Calculated properties

GeS2 (I41/a) was studied in HSE06, where its formation enthalpy equals -0.39 eV atom⁻¹. Experimentally, GeS2 (phase not stated) has a formation enthalpy of -125.4 kJ/mol (298 K).
Within r²SCAN+rVV10, Be18Hf18TiTe18 (Pmm2) is found to have a formation enthalpy of -0.62 eV atom⁻¹.
Ni8P (Cmmm) was studied in LDA, where its formation enthalpy equals -0.19 eV atom⁻¹.
Within r2SCAN, Ta20C19 (C2/m) is found to have a formation enthalpy of -0.69 eV atom⁻¹.
Cu3TiO4 (P2/m) was studied in r²SCAN+U, where its formation enthalpy equals -1.62 eV atom⁻¹.
Within r2SCAN, LaNi7Pt56 (Fm-3m) is found to have a formation enthalpy of -0.08 eV atom⁻¹.
Within r2SCAN, eta-MgZn2 (P63/mmc) is found to have a formation enthalpy of -0.17 eV atom⁻¹. Experimentally, MgZn2 (P63/mmc) has a formation enthalpy of -32.7 kJ/mol, or -0.113 eV/atom (MgZn2 type (C14), 298 K).
MoO3 (I23) was studied in r2SCAN, where its formation enthalpy equals -2.07 eV atom⁻¹. In the lab, MoO3 (orthorhombic, Pnma) shows a formation enthalpy of -745.17 kJ/mol (298.15 K, combustion calorimetry).
Within PBEsol, Mo4N3 (I4/mmm) is found to have a formation enthalpy of -0.34 eV atom⁻¹.
Within HSE06, Gd7HfV7SiO32 (I222) is found to have a formation enthalpy of -3.11 eV atom⁻¹.
Bi2RhIrSe2 (P21) was studied in r²SCAN+rVV10, where its formation enthalpy equals -0.41 eV atom⁻¹.
Within revTPSS, TaWPt (P4/nmm) is found to have a formation enthalpy of -0.28 eV atom⁻¹.